| Compound | Symmetry | System | Functional | Remark | Effective phonon energy (charge +3, along the +3/+2 configuration coordinate) [meV] | Huang Rhys factor (charge +2, from the geometry of charge +3) | Effective phonon energy (charge +2, along the +3/+2 configuration coordinate) [meV] | Emission width at 0 K (electron capture at charge +3) [eV] |
|---|---|---|---|---|---|---|---|---|
| monoclinic ZrO₂ | P2₁/c | point defect Cl_O, at the O site with 3 Zr neighbors (average distance 2.09 Å), spin moment 0 μB in the +3 charge state and 1 μB in the +2 charge state, with the +2 charge state in a metastable structure | r2SCAN | it has rearranged away from the named sites; the same atoms are lower as another defect; one charge is never the lowest (negative U); one vibration describes it poorly; one charge would lose its carrier to a band; such values missed their lab check | 32 | 120 | 26 | 0.77 |